[r2SCAN+SOC] MgCu2In in Fm-3m, (110)-oriented surface, film 8.9 angstroms in thickness (remark: doubtful): density of states within about 0.2 eV of the Fermi level = 0.293 states/eV per atom
[HSE06+D3] Sb4STe5 in Cm: calculated smallest direct gap = 0.391 eV
[SOGGA] NbWTi2C4 in C2/m: density of states within about 0.4 eV of the Fermi level = 0.348 states/eV per atom
[PBEsol] Mn2CrGeS6 in R3, neutral S monovacancy (site 2 of 2), 30-atom supercell: density of states within about 0.4 eV of the Fermi level = 0.619 states/eV per atom, spin polarisation near the Fermi level = -38.92 %, net spin moment of the cell = 21.22 μB, largest spin moment on one atom = 3.027 μB
[PBEsol] Ta2MoPd in P4/mmm: bulk modulus = 231 GPa
[HSEsol] BaCu3O4 in Cmmm (remark: doubtful): calculated widest gap near the Fermi level = 2.472 eV, calculated gap between filled and empty levels = 2.472 eV, largest spin moment on one atom = 0.637 μB
[PBEsol+D3(BJ)] Ga6PAs5 in C2, (100)-oriented surface, film 6.0 angstroms in thickness (remark: doubtful: it includes the strain energy of another functional's geometry): surface energy = 1.01 J/m²
[vdW-DF2] MgSnGe2O6 in R3, freestanding sheet, 2-layer stack: calculated band gap = 2.57 eV